First-principles data

- the reaction Ru(hfac)(CO)2* → Ru(hfac)(CO)* + CO* on Ru(0001), hfac: hexafluoroacetylacetonate: rev-vdW-DF2 (remark: this method puts whole depositions too far uphill) reaction energy (each species adsorbed separately) 0.06 eV
- bare Pt(111) slab, reaction MoO2Cl2 → MoO2Cl* + Cl* at a full inhibitor layer of trimethoxy(propyl)silane (bound by Si(nPr)(OMe)3 → SiC6H15O3* + ½ H2; 1.8 per nm²), slab cell with a surface area of 1.67 nm²: optB88-vdW//r2SCAN+rVV10 (remark: not checked against measurements) reaction energy (from the separated reactants to the adsorbed products) -1.03 eV
- MoNBr$_3$* decomposition to MoNBr$_2$* + Br* over Mo/N-terminated β-Mo$_2$N(001): optB88-vdW//rev-vdW-DF2 (remark: this method puts whole depositions too far uphill) reaction energy (each species adsorbed separately) -0.04 eV
- dehydrated surface of amorphous SiO$_2$ bearing strained, exposed Si centers and 1.4 free OH groups per square nanometer, reaction Ru(tmm)(CO)3 → Ru(tmm)(CO)2* + CO (Ru(tmm)(CO)3 = tricarbonyl(trimethylenemethane)ruthenium) at a full inhibitor layer of aniline (bound by aniline → C6H6N* + H*; 1.4 per nm²), less one molecule per cell,, slab cell with a surface area of 1.45 nm²: rev-vdW-DF2//r2SCAN+rVV10 (remark: not checked against measurements; one patch of a glass that a learned potential made; the slab has a lower form) reaction energy (from the separated reactants to the adsorbed products) 0.55 eV, reaction energy (from the separated reactants to the separated products) 0.70 eV
- amorphous Al$_2$O$_3$ with 7.2 OH/nm², reaction OH* + BuNH2 → C4H10N* + H2O (BuNH2 = butylamine), slab cell with a surface area of 1.11 nm²: ωB97M-V//r2SCAN+rVV10 (remark: not checked against measurements; one patch of a glass that a learned potential made; the slab has a lower form) reaction energy (from the separated reactants to the adsorbed products) -0.30 eV, reaction energy (from the separated reactants to the separated products) 0.41 eV, reaction energy (from the separated reactants to the separated products, with the surface annealed) 0.23 eV, desorption energy of the gaseous product 0.71 eV
- the reaction CH3N* → CH3* + N* on Mo(111): RPBE//rev-vdW-DF2 (remark: not checked against measurements) reaction energy (each species adsorbed separately) -0.66 eV
- WBr5 + Zn → WBr4 + ZnBr reaction with all species adsorbed on W(110): optB88-vdW//rev-vdW-DF2 (remark: this method puts whole depositions too far uphill) reaction energy (each species adsorbed separately) -0.64 eV
- the reaction SiHCl2* → SiHCl* + Cl* on Si-terminated TaSi2(10-12): r2SCAN+rVV10//rev-vdW-DF2 (remark: not checked against measurements) reaction energy (each species adsorbed separately) -0.60 eV
- the reaction AlI* → Al* + I* on Al/Ir-terminated IrAl(110): RPBE//rev-vdW-DF2 (remark: this method puts whole depositions too far uphill) reaction energy (each species adsorbed separately) 0.63 eV
- H-terminated Si(001)-(2×1) except at the reaction site, reaction Cl* + H* → HCl(g) (recombinative desorption) with one atom from each of two neighbouring top atoms that aren't dimerised (GeH-Cl and GeH-H), lateral cell area of 2.36 nm²: HSE06-D3(BJ)//r2SCAN+rVV10 (remark: not checked against measurements; the surface rearranged as it relaxed) reaction energy (to the separated products) 0.46 eV, reaction energy (to the adsorbed products, before desorption) 0.29 eV, desorption energy of the gaseous product 0.17 eV
- C$_2$H$_6$* dissociation to 2 CH$_3$* on Rh(111): RPBE//rev-vdW-DF2 (remark: not checked against measurements) reaction energy (each species adsorbed separately) 0.87 eV
- SiF$_3$* → SiF$_2$* + F* on the Si-terminated C54-TiSi$_2$(111) surface: rev-vdW-DF2 (remark: not checked against measurements) reaction energy (each species adsorbed separately) 0.47 eV
- Ir(cyclo-CCHCHCHCH)(CH$_2$CHCHCH$_2$)* → Ir(CH$_2$CHCHCH$_2$)* + cyclo-CCHCHCHCH* on Ir(211): r2SCAN+rVV10//rev-vdW-DF2 (remark: this method puts whole depositions too far uphill) reaction energy (each species adsorbed separately) 0.00 eV
- CH$_3$C(C)CH(ads) → CH$_3$CC(ads) + CH(ads) on mixed-terminated (Al/Co) CoAl(110): optB88-vdW//rev-vdW-DF2 (remark: not checked against measurements) reaction energy (each species adsorbed separately) -0.38 eV
- the reaction CO* → C* + O* on Al-terminated θ-CuAl2(001) precovered with 10.9 O per nm², 1.46 nm² cell: optB88-vdW//rev-vdW-DF2 (remark: not checked against measurements; the surface itself rearranges; the layer rearranges into a higher form than its reference, and a lower one may exist; an adsorbed state may be short-lived; the layer has a lower arrangement that the search missed; may include a further rebuilding of the surface) reaction energy (each species adsorbed separately) -2.93 eV
- surface reaction Al(CH$_3$CH(CH$_3$)O)Cl$_2$(ads) → Al(CH$_3$CH(CH$_3$)O)Cl(ads) + Cl(ads) on Al-terminated γ-TiAl(110): rev-vdW-DF2 (remark: this method puts whole depositions too far uphill) reaction energy (each species adsorbed separately) 0.28 eV
- reaction Al(Me-amd)* → Al* + Me-amd* on Ni(111), Me-amd: N,N'-dimethylacetamidinate: r2SCAN+rVV10//rev-vdW-DF2 (remark: this method puts whole depositions too far uphill) reaction energy (each species adsorbed separately) 0.67 eV
- amorphous HfO$_2$ with 6.7 OH/nm², reaction O-H* + Hf(MeCp)2Me2 → O-Hf(MeCp)2Me* + CH4 (Hf(MeCp)2Me2 = dimethylbis(methylcyclopentadienyl)hafnium) at a full inhibitor layer of aniline (bound by aniline + OH* → C6H6N* + H2O; 4.2 per nm²), less one molecule per cell,, slab cell with a surface area of 1.19 nm²: HSE06-D3(BJ)//r2SCAN+rVV10 (remark: not checked against measurements; a surface atom is drawn up, over an unknown barrier; one patch of a glass that a learned potential made) reaction energy (from the separated reactants to the adsorbed products) -0.19 eV, reaction energy (from the separated reactants to the separated products) -0.35 eV
- reaction Ti(N(CH3)2)3(NH2)(Cp)* + H* → Ti(N(CH3)2)2(NH2)(Cp)* + HN(CH3)2* on N/Ti-terminated TiN(100): r2SCAN+rVV10//rev-vdW-DF2 (remark: this method puts whole depositions too far uphill) reaction energy (each species adsorbed separately) -1.77 eV
- amorphous Si3N4 with 4.3 NH2 and 4.3 NH per nm², etch step (*N)2SiF2 + HF(g) → (*N)SiF3 + *NH (HF breaking the Si-N back bond, with a neighbouring group of the surface as the proton's relay; once the site has reacted with 1 HF; the site also has a dative bond to *NH), at the Si that starts bonded to F at 1.64, F at 1.68, N at 1.86, N at 1.96 and N at 1.97 Å, whose 1.86 Å bond breaks, 1.16 nm² cell: HSE06-D3(BJ)//r2SCAN+rVV10 (remark: not checked against measurements; its edge-sharing tetrahedra may be unusually reactive; one patch of a glass that a learned potential made; one site of one small amorphous model; other bonds change too; the surface is metastable, as it has a lower form) reaction energy (from the separated reactants to the product) -3.93 eV
- cleavage of bromine from surface-bound SiBrCH3, with SiCH3 and Br both staying adsorbed, on tetragonal MoSi2(112) terminated by silicon: RPBE//rev-vdW-DF2 (remark: not checked against measurements; the surface itself rearranges) reaction energy (each species adsorbed separately) -0.42 eV
- dissociation of adsorbed cyclo[CH(O)CHCHCHCHCHCHCH] into cyclo[C(O)CHCHCHCHCHCHCH]* and H* on Cu(111): optB88-vdW//rev-vdW-DF2 (remark: not checked against measurements) reaction energy (each species adsorbed separately) -0.47 eV
- otherwise Cl-passivated Si(001)-(2 × 1) surface, reaction CH3* + H* → CH4(g) (recombinative desorption) at the two atoms of one dimer (Si-CH3 and Ge-H), lateral cell size 2.36 nm²: RPBE//r2SCAN+rVV10 (remark: not checked against measurements; other bonds change too; the surface rearranged as it relaxed) reaction energy (to the separated products) 0.97 eV, reaction energy (to the adsorbed products, before desorption) 1.11 eV, desorption energy of the gaseous product -0.15 eV
- SiI$_3$OC(CH$_3$)(CHC(CH$_3$)(O))_ads → acac_ads + SiI$_3$_ads on PtSi(011) (Si termination, b < a < c), acac: acetylacetonate: optB88-vdW//rev-vdW-DF2 (remark: not checked against measurements; a lower, chelated state may have been missed; a pose with a barely broken bond is lower) reaction energy (each species adsorbed separately) -0.21 eV
- Al(CH3)Cl2* fragmentation step giving AlCl2* + CH3* on a NiAl(110) slab with an Al/Ni mixed termination: rev-vdW-DF2 (remark: this method puts whole depositions too far uphill) reaction energy (each species adsorbed separately) 0.45 eV
- vitreous Hf$_2$Si$_2$O$_5$N$_2$, reaction Si-N + H2O → Si-OH + H-N of one molecule with one Si-N bond, one typical site, r(Si–N) = 1.7 Å, CN of attacked Si = 2 O + 2 N, CN of leaving N = 3 Si, θ(Si–N–Si) = 122°, 123° from the reacting bond: r2SCAN+rVV10 (remark: this method missed its lab check on reaction energies; a learned potential made the glass; other bonds change too; the search is unsure in glasses with a metal; the attacked bond doesn't fully break) reaction energy (from the free gas and the empty glass, negative if favourable) 0.28 eV
- amorphous TiO2 with 4.1 OH per nm², reaction O-H* + Ru(PhEt)(Et-chd) → O-Ru(Et-chd)(PhEt·H)* (Ru(PhEt)(Et-chd) = (1-ethyl-1,4-cyclohexadiene)(ethylbenzene)ruthenium), 1.46 nm² cell: optB88-vdW//r2SCAN+rVV10 (remark: not checked against measurements; one patch of a glass that a learned potential made) reaction energy (from the separated reactants to the adsorbed products) -1.46 eV
- Cu$_2$O(100) with 5.6 bridging OH/nm² (model of native copper oxide), reaction HfCl4 → HfCl3* + Cl* at a full inhibitor layer of (dimethylamino)trimethylsilane (bound by SiMe3(NMe2) + H* → SiC3H9* + C2H7N; 2.8 per nm²), slab cell with a surface area of 1.43 nm²: HSE06-D3(BJ)//r2SCAN+rVV10 (remark: not checked against measurements; a product has no bond to the surface, and might desorb; a surface atom is drawn up, over an unknown barrier) reaction energy (from the separated reactants to the adsorbed products) -1.25 eV
- hydrogen-covered AlN(0001), reaction H(g) + H* → H2(g) (abstraction by a radical) at a surface Al atom, H-covered to 0.75 monolayer, 1.00 nm² periodic surface cell: RPBE//r2SCAN+rVV10 (remark: not checked against measurements) reaction energy (from the separated reactants to the separated products) -1.07 eV, reaction energy (from the separated reactants to the adsorbed products, before desorption) -1.22 eV, desorption energy of the gaseous product 0.14 eV
- hydroxylated wurtzite ZnO(0001) surface with a bridging OH density of 5.6 nm⁻², reaction O-ZnEt* → O-ZnH* + CH2=CH2 (β-hydride elimination; following O-H* + ZnEt2 → O-ZnEt* + C2H6; the grafted Zn is bonded to one O and one OH of the surface), lateral cell area of 1.08 nm²: r2SCAN+rVV10 (remark: not checked against measurements; the polar slab has an unscreened field) reaction energy (to the separated products) 1.48 eV, reaction energy (to the separated products, at the best site found) 1.30 eV, reaction energy (to the adsorbed products, before desorption) 1.03 eV, desorption energy of the gaseous product 0.45 eV
- dissociation of TaBr$_2$* into TaBr* and Br* on N-terminated ε-TaN(10-11): RPBE//rev-vdW-DF2 (remark: this method puts whole depositions too far uphill) reaction energy (each species adsorbed separately) -0.39 eV